Compound & Symmetry & Case & Theory & Remark & Engineering shear strain at peak shear stress [%] \\
\hline
SiC & F-43m & in shear on (001) along [100], other stresses relaxed & DFT-PBEsol & not checked against measurements; the crystal gives way abruptly & 35.9 \\
Mo2C & Pbcn & ζ-Fe2N-type structure, axes a < c < b, in shear on (010) along [001], other stresses relaxed & RPBE & not checked against measurements; in r2SCAN an instability sets in before the peak & 21 \\
GaAs & F-43m & in shear on (111) along [1-10], other stresses relaxed & RPBE & not checked against measurements & 29.9 \\
TiSi2 & P6222 & C40 structure, in shear on (0001) along [-12-10], other stresses relaxed & DFT-r2SCAN & not checked against measurements; in r2SCAN an instability sets in before the peak & 27 \\
Ru & Fm-3m & in shear on (001) along [100], other stresses relaxed & DFT-r2SCAN & not checked against measurements; in r2SCAN an instability sets in before the peak & 21.9 \\
MgAl$_2$O$_4$ & Fd-3m & spinel structure, in shear on (111) along [1-10], other stresses relaxed & RPBE & not checked against measurements; in r2SCAN an instability sets in before the peak & 40.3 \\
BP & F-43m & in shear on (111) along [11-2], other stresses relaxed & DFT-r2SCAN & not checked against measurements; another distortion may set in much earlier & 42 \\